DFT results

Ca₂ZrHfO₆ (P4/mmm, No. 123) by DFT (PBE) (remark: doubtful) => m_h* (harmonic average over directions) 1.296 m0
KNaI₂ (R3̄m, No. 166) by DFT (PBEsol) => m_h* (harmonic average over directions) 0.893 m0, modulus of rigidity (Hill average) 7.37 GPa, Hill Young's modulus E_H 18.91 GPa, elastic modulus C11 22.74 GPa, elastic modulus C12 8.59 GPa
CdZnS₂ (R3m, No. 160), uniaxial [0001] strain of -2.4% by DFT (PBEsol) => m_h* (harmonic average over directions) 0.324 m0, strain energy E_s 3.872 meV/atom, σ_uniaxial (tensile > 0) -2.205 GPa
Rb₃NbSe₄ (I4̄2m, No. 121) by DFT (PBE) (remark: doubtful) => m_h* (harmonic average over directions) 2.940 m0
InAl₄BN₆ (P3m1, No. 156) by DFT (PBEsol) => m_h* (harmonic average over directions) 0.896 m0
YTlOSe (Pmm2, No. 25), (010)-plane biaxial strain: -0.8% by DFT (PBEsol) => m_h* (harmonic average over directions) 0.498 m0
PbCd₄S₄Se (I4̄m2, No. 119) by PBE+D3 => m_h* (harmonic average over directions) 1.474 m0
Sc₂Al₃BN₆ (Cm, No. 8) by DFT-LDA => m_h* (harmonic average over directions) 3.625 m0
TiGeO₄ (Pmmm, No. 47), +2% strain along [100], no Poisson relaxation by GLLB-SC => m_h* (harmonic average over directions) 1.892 m0
SiGe3N4O2 (P1), +0.8% uniaxial strain along [010] by DFT (PBE) (remark: doubtful) => m_h* (harmonic average over directions) 2.507 m0
Na₂H₂OSe (Pm, No. 6), at p = 4 GPa by DFT (PBE) => m_h* (harmonic average over directions) 0.783 m0
HfGeO₄ (I4₁/a, No. 88), at p = 10 GPa by r2SCAN meta-GGA (remark: doubtful) => m_h* (harmonic average over directions) 1.397 m0
rock-salt KBr (Fm-3m) by DFT (PBE) => m_h* (harmonic average over directions) 1.357 m0
WMoS₂Se₂ (P6̄m2, No. 187) by r2SCAN meta-GGA => m_h* (harmonic average over directions) 0.779 m0
beta-Hg2MoO4 (P21/c), +0.8% uniaxial strain along [001] by DFT-LDA => m_h* (harmonic average over directions) 0.792 m0
ScYAl₂O₆ (P4/mmm, No. 123), at p = 20 GPa by WC => m_h* (harmonic average over directions) 0.666 m0